Calculated properties

Task: estimate the PBEsol on HSE06 geometries result for Sc replacing Hf in ordered Hf0.5Zr0.5O2 (No. 7) (polar orthorhombic phase, Hf and Zr in alternate (001) planes, charge +1, spin 1, about C1 symmetry, nucleus: Zr with 7 O at 2.10 to 2.24 Å, 2.16 Å from the atom with the most spin) (remark: a lower, rearranged state exists; the isotropic part is numerically unsure by about 3 MHz; the isotropic part lacks core polarization).
Answer: isotropic ⁹¹Zr hyperfine coupling a 4.48 MHz

Q: What does DD-PBE0 on HSE06 geometries give for C replacing O complexed with Mg replacing Zr in baddeleyite (ZrO2) (charge +1, spin 1/2, on the O site with 3 Zr at a mean 2.09 Å, about C1 symmetry, nucleus: Zr with 6 O at 2.02 to 2.33 Å and 1 C at 2.36 Å, 2.36 Å from the atom with the most spin) (remark: this charge is never the stable one; the isotropic part is numerically unsure by about 3 MHz; the isotropic part lacks core polarization)?
A: The isotropic ⁹¹Zr hyperfine coupling a is -0.71 MHz.